## ordered GaAl₀.₅In₀.₅O₃ (R3, #146)
r2SCAN results
remark: doubtful: it includes the strain energy of another functional's geometry
formation enthalpy: -2.31 eV/atom

## orthorhombic tridymite (silicon dioxide) (C222₁, #20)
WC results
remark: doubtful: it includes the strain energy of another functional's geometry
formation enthalpy: -2.77 eV/atom
expt.: SiO2 (low quartz (α-quartz), P3121): formation enthalpy -910.9 kJ/mol, or -3.147 eV/atom (298 K)

## LiCuO2 (C2/m)
LAK results
remark: doubtful: it includes the strain energy of another functional's geometry
formation enthalpy: -1.36 eV/atom

## ordered GaSe₀.₈₇₅S₀.₁₂₅ (P3m1, #156)
PBE+D3(BJ) results
formation enthalpy: -0.58 eV/atom

## GaAl₅N₆ (P31m, #157)
PBEsol results
formation enthalpy: -1.37 eV/atom

## LiNbO3-type zinc metagermanate (R3c, #161)
WC results
formation enthalpy: -1.58 eV/atom

## Bi₄PO₄Cl (C2/m, #12)
MACE-MPA-0+D3(BJ) (machine-learned potential) results
formation enthalpy: -1.10 eV/atom

## Pb₆S₃Se₂Te (C2/m, #12)
PBEsol results
formation enthalpy: -0.50 eV/atom

## magnesium metasilicate ilmenite
r²SCAN+rVV10 results
formation enthalpy: -3.07 eV/atom
expt.: formation enthalpy -1490 kJ/mol (ilmenite, 298 K)

## ordered VCoSn₀.₇₅Si₀.₂₅ (P-43m, #215)
PET-OMat-S (machine-learned potential) results
formation enthalpy: -0.20 eV/atom

## PdNiAuAg (Cm, #8)
PBE results
formation enthalpy: 0.06 eV/atom

## BaCa₅ (C2/m, #12)
PBE results
formation enthalpy: 0.02 eV/atom

## ordered CdSe₀.₂₅S₀.₅Te₀.₂₅ (Pm, #6)
PBE results
formation enthalpy: -0.55 eV/atom

## hexagonal LaCl3 (P63/m)
PBEsol results
formation enthalpy: -2.50 eV/atom
expt.: formation enthalpy -263.6 kcal/mol, or -2.858 eV/atom (298 K)

## V₂CrFe (P4/mmm, #123)
PBEsol results
formation enthalpy: -0.19 eV/atom

## GaBAl6P8 (P1)
LDA results
formation enthalpy: -0.48 eV/atom